DFT results

1. 4H-silicon carbide, W in an interstitial position, 4H polytype, charge +3, spin 1/2, about Cs symmetry, nucleus: C with 4 Si at 1.77 to 1.90 Å, 4.09 Å from the atom with the most spin, mean of 2 alike: r2SCAN on HSE06 geometries (remark: in a test radical the isotropic part was over 25% off the all-electron value) ¹³C isotropic hyperfine parameter a_iso 10.1 MHz, axial component b of the carbon-13 hyperfine tensor (A∥ = a + 2b) 1.74 MHz
2. cubic diamond (carbon), substitutional F, charge -2, spin 1/2, about Cs symmetry, nucleus: C with 3 C at 1.45 to 1.46 Å, 2.95 Å from the atom with the most spin, mean of 2 alike: HSE06 ¹³C isotropic hyperfine parameter a_iso 25.6 MHz, axial component b of the carbon-13 hyperfine tensor (A∥ = a + 2b) 10.8 MHz, Voronoi spin population of the atom 0.087 electrons, net s-electron spin within the atom's projector augmented-wave sphere 0.005 electrons, net p-electron spin within the atom's projector augmented-wave sphere 0.057 electrons